According to RPBE, an atomically thin sheet of In2Ga4Se3S3 has a mixing energy relative to isostructural In2SeS and Ga2SeS sheets of 11.82 meV atom⁻¹.